Computed values

DFT (PBEsol) gives a substitutional Sb impurity at the Se site in SnCd2Se4 (space group I-42m) (substituted fraction x = 1/20) a computed electronic gap between occupied and empty levels of 0.062 eV and a computed width of the largest electronic gap close to EF of 0.352 eV. DD-RSH-CAM predicts that a substitutional Ni impurity at the Co site in CoAsO4 (space group Pnc2) (substituted fraction x = 1/4) has a computed electronic gap between occupied and empty levels of 2.029 eV, a total spin magnetic moment of the cell of 1 μB and a largest on-site spin moment of 1.164 μB.